Simulation summary

Crystal, Symmetry, Theory, max. phonon frequency [1/cm], Mean vibrational frequency [1/cm], ΘD from the first moment of the phonon DOS [K], Maximum phonon gap width Δω_max [1/cm], Zero-point energy (ZPE) [meV atom⁻¹], Specific heat at constant volume at 298 K [J/g·K]
LuYO4, Cm, DFT-r2SCAN, 909, 344, 659, 300, 63.9, 0.358